Q: What does PBEsol give for HfSi(11-20) surface (P6<sub>3</sub>/mmc) (7.5 Å thick)?
A: The E<sub>vac</sub> − E<sub>F</sub> is 4.3 eV.

Q: What does PBE give for CoPdNi(100) surface (I4mm) (6.6 Å thick)?
A: The average DOS within approximately ±0.2 eV of the Fermi level is 1.179 states/eV per atom, the spin polarization around the Fermi energy is -72.27 % and the maximum spin magnetic moment on a single atom is 1.998 μ_B.

Q: What does r2SCAN+rVV10 give for a Va<sub>S</sub><sup>0</sup> center (site 2 of 3) in WNbS<sub>3</sub>Te (P3m1) (24-atom supercell, referenced to the pure elements)?
A: The ΔE<sub>f</sub> is 4.1 eV.

Task: estimate the PW91 result for the (111) surface of diamond cubic Si (Fd-3m) (12.6 Å film, hydrogen-capped).
Answer: electron affinity 3.8 eV

Q: What does MACE-MPA-0 (machine-learned potential) give for VS2 (P-3m1) (remark: doubtful: it includes the strain energy of another functional's geometry)?
A: The formation energy from the elements is -0.8 eV atom⁻¹.

Q: What does PBE give for the (110) surface of B2 CoFe (Pm-3m) (9.9 Å film)?
A: The average DOS within approximately ±0.2 eV of the Fermi level is 0.644 states/eV per atom, the spin polarization around the Fermi energy is -56.82 % and the maximum spin magnetic moment on a single atom is 2.827 μ_B.

Q: What does WC give for AuAlGa(110) surface (F-43m) (8.5 Å thick)?
A: The average DOS within approximately ±0.2 eV of the Fermi level is 0.428 states/eV per atom.

Q: What does PBE+D3(BJ) give for a Sb<sub>Te</sub><sup>0</sup> center (3-fold site) in Sb<sub>2</sub>SeTe<sub>2</sub> (R3m) (supercell of 35 atoms)?
A: The mean outward relaxation of the nearest neighbours around the defect is -0.144 Å and the largest displacement of a host atom is 0.170 Å.

Task: estimate the r2SCAN result for wurtzite CdSe(10-10) surface (P6<sub>3</sub>mc) (7.6 Å thick).
Answer: computed direct band gap 1.702 eV
As measured, bulk CdSe (P63mc) has a band gap of 1.7 eV (bulk).

Task: estimate the PBEsol result for Ba<sub>2</sub>Mn<sub>2</sub>OSe<sub>2</sub>F<sub>2</sub> (I4/mmm).
Answer: cell volume per atom 19 Å^3/atom

Q: What does r2SCAN give for a neutral Zr-on-Ti antisite (5-fold site) in Pb3ZrTi2O9 (Pm) (30-atom cell, from the pure elements)?
A: The ΔE<sub>f</sub> is -0.7 eV.

Task: estimate the r2SCAN result for Bi substituting for Ta in TaW2MoN4 (P-3m1) (1 in 4).
Answer: lattice parameter along the a axis 2.889 Å, unit-cell edge length c 11.75 Å, mean distance between the dopant and its 6 nearest neighbours 2.501 Å and change in cell volume per atom 3.532 %

Q: What does PBE give for the (001) surface of NiAl (P213) (4.6 Å film)?
A: The average nearest-neighbour interatomic distance is 2.375 Å, the geometric slab thickness excluding atomic radii is 3.016 Å and the shortest interatomic contact is 2.350 Å.

Task: estimate the r2SCAN result for Ga<sub>4</sub>SbAs<sub>3</sub> (P-43m).
Answer: empirically estimated Vickers hardness 6.532 GPa, polycrystalline longitudinal elastic wave velocity v<sub>l</sub> 4.817 km s⁻¹, polycrystalline shear wave velocity 2.841 km s⁻¹ and θ<sub>D</sub>^el 323.9 K

Q: What does r2SCAN give for Zr<sub>3</sub>WTiC<sub>5</sub> (R3m)?
A: The lattice parameter along the a axis is 3.223 Å and the unit-cell edge length c is 39.52 Å.

Q: What does PBEsol give for SnGe<sub>3</sub>(11-20) surface (R3m) (d<sub>slab</sub> = 6.3 Å, hydrogen termination)?
A: The computed band gap is 1.0 eV.

Q: What does PBEsol give for a Va<sub>Sn</sub><sup>0</sup> center (site 1 of 3) in SiSn (P3m1) (supercell of 24 atoms)?
A: The mean outward relaxation of the nearest neighbours around the defect is -0.784 Å and the largest displacement of a host atom is 2.559 Å.

Task: estimate the PBEsol result for the (001) surface of Hf2N2O (C2/c) (9.6 Å film).
Answer: ionization potential (IP) 2.7 eV

Q: What does revPBE give for CoAgCu<sub>3</sub>(010) surface (Imm2) (3.6 Å thick)?
A: The average DOS within approximately ±0.2 eV of the Fermi level is 0.909 states/eV per atom, the spin polarization around the Fermi energy is -64.56 % and the maximum spin magnetic moment on a single atom is 1.853 μ_B.

Task: estimate the rVV10 result for Se substituting for I (site 1 of 5) in Pb3BrI5 (P3m1) (1 in 20).
Answer: substitutional energy 2.0 eV

Task: estimate the PBEsol result for ZrVAl6 (P4/mmm).
Answer: average DOS within approximately ±0.4 eV of the Fermi level 0.583 states/eV per atom, spin polarization around the Fermi energy 24.11 % and maximum spin magnetic moment on a single atom 1.249 μ_B

Task: estimate the PBE result for AuBe5-type ZrNi<sub>5</sub> (F-43m).
Answer: maximum spin magnetic moment on a single atom 0.278 μ_B

Q: What does LDA give for the (100) surface of LiGaS2 (Pmn21) (9.5 Å film) (remark: doubtful: it includes the strain energy of another functional's geometry)?
A: The E<sub>surf</sub> is 0.5 J m-2.

Task: estimate the WC result for a Va<sub>Sn</sub><sup>0</sup> center (site 1 of 2) in Sn<sub>2</sub>GeSi<sub>5</sub> (R3m) (32-atom supercell, referenced to the pure elements) (remark: doubtful: it includes the strain energy of another functional's geometry).
Answer: ΔE<sub>f</sub> 1.4 eV

Q: What does PBE give for a Cu<sub>i</sub><sup>0</sup> center in scheelite-type KO<sub>4</sub>I (supercell of 24 atoms)?
A: The largest displacement of a host atom is 1.288 Å.

Q: What does GW (G0W0@PBE) give for GeSiO<sub>4</sub> (I-4)?
A: The computed band gap is 8.0 eV.

Q: What does PBEsol give for Fe<sub>2</sub>GaN(100) surface (P2<sub>1</sub>) (4.1 Å thick)?
A: The magnetization M is 1.0 μB per atom.

Q: What does PET-OMAD-S+D3(BJ) (machine-learned potential) give for Cu2BrCl (P-4m2)?
A: The Hill shear modulus is 9.49 GPa, the aggregate Young's modulus Y (VRH) is 27.17 GPa, the alloy formation enthalpy from the F-43m parent compounds CuCl and CuBr is 2.329 meV per atom, the Poisson's ratio (Voigt–Reuss–Hill average) is 0.431, the polycrystalline longitudinal elastic wave velocity v<sub>l</sub> is 3.878 km s⁻¹ and the polycrystalline shear wave velocity is 1.352 km s⁻¹.

Task: estimate the PBEsol result for hexagonal La<sub>2</sub>O<sub>3</sub>(001) surface (18.1 Å thick).
Answer: ionization potential (IP) 5.5 eV

Task: estimate the PBE+D3(BJ) result for an arsenic dopant on a sulfur site (site 2 of 2) in ordered HfS0.5Se0.5Te (Cm) (site fraction 1/4).
Answer: lattice parameter along the a axis 26.25 Å, b-axis length 3.765 Å, unit-cell edge length c 6.517 Å, mean distance between the dopant and its 3 nearest neighbours 2.628 Å and change in cell volume per atom -0.260 %

Q: What does r2SCAN give for Ca<sub>2</sub>N(11-20) surface (R-3m) (3.6 Å thick)?
A: The average DOS within approximately ±0.2 eV of the Fermi level is 0.382 states/eV per atom.

Q: What does MACE-MPA-0 (machine-learned potential) give for a Va<sub>Sn</sub><sup>0</sup> center (next to 1 Ge and 3 Sn) in Sn<sub>2</sub>GeSi (P3m1) (32-atom supercell, referenced to the pure elements)?
A: The ΔE<sub>f</sub> is 0.4 eV.